DFT results

Q: What does r2SCAN+D3(BJ) give for hexagonal WNbS4 (tungsten niobium sulfide) (P-6m2)?
A: The density is 6.008 g/cm³, the mean distance to the nearest neighbour is 2.436 Å, the lattice constant a is 3.248 Å, the lattice constant c is 12.25 Å and the mean distance from the Nb site to its 6 nearest neighbours is 2.452 Å.

Task: estimate the rVV10 result for ZrSn3Te7Se (Pm).
Answer: density 6.023 g/cm³, mean distance to the nearest neighbour 2.936 Å, lattice constant a 5.983 Å, lattice constant b 8.706 Å, lattice constant c 7.538 Å and β of the conventional cell 94.66 °

Q: What does r2SCAN give for MnPd5 (P4/mmm) (remark: not the ground state)?
A: The density is 10.87 g/cm³, the mean distance to the nearest neighbour is 2.713 Å, the lattice constant a is 2.814 Å, the lattice constant c is 11.32 Å and the mean distance from the Pd site to its 12 nearest neighbours is 2.776 Å.

Task: estimate the r2SCAN result for YAlGe (P-6m2).
Answer: density 5.046 g/cm³, mean distance to the nearest neighbour 2.674 Å, lattice constant a 4.209 Å, lattice constant c 4.043 Å and mean distance from the Ge site to its 3 nearest neighbours 2.430 Å